Mg₂Cd₂ZnS₅ (No. 8) / r2SCAN / enthalpy of formation: -1.19 eV per atom